When V$_{2}$Pt$_{9}$Ga (space group P4/mmm, no. 123) is calculated with GGA-PBEsol, the electronic DOS in a window of about ±0.4 eV centered on the Fermi energy is 0.864 states/eV per atom, the electron spin polarization in an energy window around E$_{F}$ is 48.54 % and the maximum atom-resolved spin moment is 1.057 μB.
When a (110) slab of Ti$_{2}$Al$_{3}$ (space group P4/m, no. 83) (4.4 Å thin film) is calculated with r²SCAN, the average nearest-neighbor distance ⟨d$_{NN}$⟩ is 2.694 Å, the film thickness (nucleus to nucleus) is 3.334 Å and the shortest interatomic distance d$_{min}$ is 2.648 Å.
We ran HSE on the (110) surface of ScGa2N3 (space group Cmc21) (9.7 Å film) and found that its theoretical E$_{gap}$ is 3.29 eV.
We ran WC on CuIn (space group P6/mmm, no. 191) (remark: doubtful: it includes the strain energy of another functional's geometry) and found that its E$_{form}$ is 0.02 eV per atom.
When Sc$_{2}$Nb$_{2}$Fe$_{2}$Si$_{3}$Ge (space group Cm, no. 8) is calculated with MACE-MPA-0 (machine-learned potential), the transverse elastic wave velocity in the polycrystal is 3.515 km s⁻¹ and the Debye temperature (elastic) is 468.7 K.
We ran r²SCAN on a (110) slab of Ge$_{3}$Se$_{4}$ (space group C2/m, no. 12) (3.6 Å thin film) (remark: doubtful) and found that its WF is 4.70 eV.
When Sc2TiMnSi2 (space group P-4m2) is calculated with PBEsol+DMFT, the largest long-lived d-shell local moment in the paramagnetic state is 0.928 μB, the largest instantaneous d-shell magnetic moment is 2.206 μB and the mass enhancement m*/m is 1.422.
We ran r²SCAN on Co$_\text{Li}$ in lithium niobite (LiNbO$_{2}$) (1/8 substitution) and found that its substitution energy E$_{sub}$ is 4.19 eV.